DFT results

1. Ca2CdZnSe4 [Amm2, No. 38]: WC harmonic average of the effective mass of holes over crystal directions 1.616 m0
2. Sr6Se3TeS2 [C2/m, No. 12]: r²SCAN harmonic average of the effective mass of holes over crystal directions 0.502 m0
3. Ga2BP3 [P3m1]: MS2 harmonic average of the effective mass of holes over crystal directions 0.268 m0
4. CaB2S4 [Cccm, No. 66]: r2SCAN+D3(BJ)-ATM (remark: doubtful) harmonic average of the effective mass of holes over crystal directions 0.630 m0
5. MgZnIn2F6 [Fm-3m, No. 225]: GGA-PBEsol harmonic average of the effective mass of holes over crystal directions 1.435 m0, arithmetic mean of the Voigt and Reuss shear moduli 31.13 GPa, aggregate Young's modulus Y (VRH) 82.57 GPa, C11 117.2 GPa, C12 60.05 GPa
6. Sc2InAl2N5 [I4mm, No. 107]: r²SCAN harmonic average of the effective mass of holes over crystal directions 0.559 m0
7. CaBiTe3 [C2/m, No. 12]: LDA (remark: doubtful: the gap is so narrow that the bands may be inverted) harmonic average of the effective mass of holes over crystal directions 0.292 m0
8. Sr2TiGeO6 [Fm-3m, No. 225]: LDA harmonic average of the effective mass of holes over crystal directions 1.038 m0, arithmetic mean of the Voigt and Reuss shear moduli 128.3 GPa, aggregate Young's modulus Y (VRH) 318.6 GPa, C11 369.2 GPa, C12 123.8 GPa